First-principles data

## GaBAl6N8 (F-43m)
PBE+D3(BJ) results
remark: doubtful: it includes the strain energy of another functional's geometry
mixing energy relative to GaAl3N4 and BAl3N4 in the P-43m structure: 41.34 meV per atom